[WC] Pd2SnSr5 (Fmmm), Pb at the Sn position (Pb_Sn), on 1 of 4 sublattice sites: DOS near E_F (about ±0.4 eV) = 0.531 states/eV per atom
[GGA-PBEsol] GeInMg2Sr (I4mm), Ca at the Mg position (Ca_Mg), on 1 of 10 sublattice sites: DOS near E_F (about ±0.4 eV) = 0.346 states/eV per atom
[r²SCAN] LaYSbBi (R3m): DOS near E_F (about ±0.4 eV) = 0.129 states/eV per atom
[GGA-PBEsol] GaAl3N2Sb2 (Cmm2): DOS near E_F (about ±0.4 eV) = 0.236 states/eV per atom
[vdW-DF3-opt1] AgPtZr4 (P4/mmm): DOS near E_F (about ±0.4 eV) = 0.667 states/eV per atom
[HSE03] AlRh5 (Cmmm), Pb at the Al position (Pb_Al), on 1 of 6 sublattice sites: DOS near E_F (about ±0.4 eV) = 0.814 states/eV per atom
[BEEF-vdW] CrMn2Ni (Fm-3m), Co at the Ni position (Co_Ni), on 1 of 8 sublattice sites (remark: doubtful): DOS near E_F (about ±0.4 eV) = 1.024 states/eV per atom, spin polarisation in the vicinity of the Fermi level = -33.46 %, cell spin magnetic moment = 34.36 Bohr magnetons, highest spin magnetic moment among all atomic sites = 2.547 Bohr magnetons
[r²SCAN] HfO4Zr7 (Cm): DOS near E_F (about ±0.4 eV) = 0.433 states/eV per atom, Voigt–Reuss–Hill shear modulus = 105.0 GPa, VRH Young's modulus = 260.5 GPa, energy of mixing ΔE_mix (reference states: Zr2O and Hf2O, both in space group Pnnm) = 0.732 meV per atom, polycrystalline Poisson's ratio ν (Hill average) = 0.240, isotropic aggregate V_P = 6.311 km/s
[optB88-vdW] CaCu4Si3 (P4/mmm), neutral Cu monovacancy (V_Cu), 32 atoms/cell: DOS near E_F (about ±0.4 eV) = 0.383 states/eV per atom
[GGA-PBEsol] spinel manganese ferrite: DOS near E_F (about ±0.4 eV) = 0.688 states/eV per atom, spin polarisation in the vicinity of the Fermi level = -77.55 %, highest spin magnetic moment among all atomic sites = 3.661 Bohr magnetons; vs expt.: ordered moment 4.6 μB (spinel, for Mn, 4.2 K, tetrahedral A-site average, about 81% Mn, rest Fe, neutron diffraction)
[r²SCAN] Sc4CuTe (P21/m), I substituting for Te, 1 in 4: DOS near E_F (about ±0.4 eV) = 0.945 states/eV per atom
[r²SCAN] MgLa2MnC (P4/mmm), N substituting for C, 1 in 6: DOS near E_F (about ±0.4 eV) = 0.660 states/eV per atom, spin polarisation in the vicinity of the Fermi level = 7.09 %, cell spin magnetic moment = 14.03 Bohr magnetons, highest spin magnetic moment among all atomic sites = 3.229 Bohr magnetons
[r²SCAN] güggenite (Cu2MgO3), Li at the Cu position (Li_Cu), on 1 of 16 sublattice sites: DOS near E_F (about ±0.4 eV) = 0.330 states/eV per atom
[GGA-PBEsol] MgPd3Au12 (P4/mmm), neutral Mg-on-Au antisite (site 4 of 5), 32-atom cell: DOS near E_F (about ±0.4 eV) = 0.318 states/eV per atom
[r²SCAN] GaInSc6 (P4/mmm), Si at the Ga position (Si_Ga), on 1 of 4 sublattice sites: DOS near E_F (about ±0.4 eV) = 1.327 states/eV per atom
[r²SCAN] Sc3Rh (Pnma), Lu substituting for Sc (12-fold site), 1 in 24: DOS near E_F (about ±0.4 eV) = 0.944 states/eV per atom
[GGA-PBEsol] Cs2NbClI5 (I4mm), Te substituting for Cl, 1 in 4: DOS near E_F (about ±0.4 eV) = 0.651 states/eV per atom
[GAM] Ca2Ga4Pd3Pt (C222), Cd at the Ga position (Cd_Ga) (site 2 of 3), on 1 of 12 sublattice sites: DOS near E_F (about ±0.4 eV) = 0.463 states/eV per atom
[GGA-PBEsol] Se4Ti5 (I4/m), S at the Se position (S_Se), on 1 of 12 sublattice sites: DOS near E_F (about ±0.4 eV) = 0.740 states/eV per atom
[HSE] CeInPt (P-62m) (remark: doubtful: the average over energy may be far from the value at the Fermi level itself, and can even change the other way): DOS near E_F (about ±0.4 eV) = 0.924 states/eV per atom
[r²SCAN] MoNi2 (P6/mmm), Co at the Ni position (Co_Ni), on 1 of 24 sublattice sites: DOS near E_F (about ±0.4 eV) = 1.140 states/eV per atom
[LDA] Hf2ZrC3 (P-3m1): DOS near E_F (about ±0.4 eV) = 0.153 states/eV per atom
[SOGGA] Mg7Sb (Fm-3m): DOS near E_F (about ±0.4 eV) = 0.402 states/eV per atom
[GGA-PBEsol] Ca3N8Ta3Zr (R-3m), neutral Ca monovacancy (V_Ca), 30 atoms/cell: DOS near E_F (about ±0.4 eV) = 0.050 states/eV per atom
[HSE] Cu2Pt9W (P4/mmm): DOS near E_F (about ±0.4 eV) = 0.630 states/eV per atom
[r2SCAN+rVV10+SOC] AsAu4Ge3Sr2 (C222), Pb at the Ge position (Pb_Ge) (4-fold site), on 1 of 9 sublattice sites: DOS near E_F (about ±0.4 eV) = 0.358 states/eV per atom
[OFR2] Pb3Rh2Sn (Fmm2): DOS near E_F (about ±0.4 eV) = 0.538 states/eV per atom
[r²SCAN] AgAl7Ca2 (C222), Cd at the Al position (Cd_Al) (site 4 of 5), on 1 of 21 sublattice sites: DOS near E_F (about ±0.4 eV) = 0.252 states/eV per atom
[WC] Au2CoSc3 (P4/mmm): DOS near E_F (about ±0.4 eV) = 0.757 states/eV per atom, spin polarisation in the vicinity of the Fermi level = 2.55 %, highest spin magnetic moment among all atomic sites = 0.697 Bohr magnetons
[GGA-PBEsol] La5SnGe2 (Fmmm), neutral Sn vacancy, 32-atom cell: DOS near E_F (about ±0.4 eV) = 1.161 states/eV per atom
[r²SCAN] Ta4GaC3 (P63/mmc), N substituting for C (site 1 of 2), 16.7% N: DOS near E_F (about ±0.4 eV) = 0.305 states/eV per atom
[rVV10] MoS8TaV2 (P-6m2), Sb at the S position (Sb_S) (site 4 of 4), on 1 of 24 sublattice sites: DOS near E_F (about ±0.4 eV) = 0.435 states/eV per atom, spin polarisation in the vicinity of the Fermi level = -20.84 %, cell spin magnetic moment = 4.278 Bohr magnetons, highest spin magnetic moment among all atomic sites = 0.790 Bohr magnetons